Formula, Case, Theory, Remark, Stable charge across the gap of amorphous InGa3Zn2O8 [e]
Al_Ga near the a-Al2O3/a-InGa3Zn2O8 interface, "0.3 Å into the amorphous InGa3Zn2O8 from interface 1, at a site bonded to 4 O", HISS, one site in one model; shallow levels aren't counted, 0.00
hydrogen interstitial close to the amorphous HfO2/amorphous InGa3Zn2O8 interface, "1.1 Å into the amorphous InGa3Zn2O8 from interface 1, bonded to 1 O at charge +1, bonded to 2 Zn at charge -1", DFT (r2SCAN), one site in one model; shallow levels aren't counted, 1